a shorted capacitor of polar (Pca21) Hf0.5Zr0.5O2 (001) between Ti-ended TiN(111) electrodes, 8 cation planes thick, ordered alloy, rock-salt TiN strained to fit the film, abrupt single-domain model, polarization counted from cubic fluorite, with 1/2 F added for each outermost cation at its top interface, polarized toward the top interface by r2SCAN+rVV10 (remark: not checked against measurements; sensitive to spin; the reference film became distorted at an interface) -> shift of the top interface's electron barrier from the stoichiometric interface's 0.24 eV
Ta₃₀Al₄₅C₂₅ as a non-crystalline solid, melted and then quenched by GGA-PBEsol (remark: some light atoms bonded to each other; a learned potential made the glass) -> typical distance from C to the nearest C 2.88 Å, typical distance from C to the nearest Ta 2.13 Å, typical distance from C to the nearest Al 2.05 Å, typical distance from Ta to the nearest Ta 2.92 Å, typical distance from Ta to the nearest Al 2.74 Å, typical distance from Al to the nearest Al 2.64 Å
Al on Ta's site in a stack of monoclinic HfO2(001) between TaN(001) electrodes, in the electrode's outer plane at interface 1, at a site bonded to 4 N + 1 O, 7.5×10¹³ per cm² by r²SCAN (remark: one site in one model; includes a wider rearrangement of the stack; not checked against measurements) -> formation energy at the electrode's Fermi level (against fcc Al and bcc Ta) -0.14 eV
diffusion of the Si self-interstitial in bulk CoSi2 by GGA-PBEsol (remark: the same calculation in r2SCAN missed its lab check; the defect's lowest form includes an antisite, and might come apart) -> migration barrier 2.78 eV